Simulation summary

AlH(CH3)I(a) → AlH(CH3)(a) + I(a) on the Al-terminated (001) face of θ-CuAl2 by RPBE//rev-vdW-DF2 (remark: this method puts whole depositions too far uphill) → reaction energy for separately adsorbed reactants and products 0.02 eV